compound & space group & system & functional & remark & result \\
\hline
Te & - & (10-11) film, about 15 Å thick & PBEsol & - & work function 5.2 eV \\
rhombohedral Li$_{21}$Al$_2$Ga$_{12}$ & #148 & far configuration & PBEsol & - & density of states within about 0.4 eV of the Fermi level 0.181 states/eV per atom; interaction energy of the pair (negative for attraction) 0.004 eV \\
trigonal Al$_3$As$_2$Sb & #156 & $\mathrm{Ge_{Sb}}$, 1/4 substitution & mBJ & doubtful: the moment doesn't fit the electron count, so bands are partly filled on this k-mesh & net spin moment of the cell 0.556 μB; largest spin moment on one atom 0.105 μB \\
CsCl-type CoSi & Pm-3m & - & PBE & doubtful & mean Fermi velocity 2.433 10⁵ m/s \\
cubic ordered ScAuSn$_{0.75}$Ge$_{0.25}$ & #215 & - & SCAN & - & electron effective mass 0.58 m_e \\
orthorhombic CdCuGe & #46 & - & PET-MAD-S 1.6 (machine-learned potential) & - & formation energy 0.1 eV/atom \\
NbC & - & (001) thin film, about 11 Å thick, with titanium in place of the outermost niobium & PBEsol & - & density of states within about 0.2 eV of the Fermi level 0.419 states/eV per atom \\
hexagonal Pd$_3$Zn & #194 & - & PBE & doubtful & density of states within about 0.4 eV of the Fermi level 0.814 states/eV per atom \\
tetragonal Al$_3$PAs$_2$ & #119 & (100)-oriented surface, 8.0 Å thin film & PBEsol+D3(BJ) & - & ionization potential 5.4 eV \\
B2O3 & R-3c & sheet, 2 layers & HSE06@PBE & - & ionization potential 8.7 eV \\
orthorhombic SnGeTiSiO$_8$ & #44 & $\mathrm{N_{O}}$ (next to 1 Ge, 1 Si and 1 Ti), 1/24 substitution & RPBE & doubtful: it includes the strain energy of another functional's geometry & substitution energy 4.0 eV \\
Au2Al & - & (001) film, about 9 Å thick, with In for the outermost Au & PBE & doubtful & density of states within about 0.2 eV of the Fermi level 0.417 states/eV per atom \\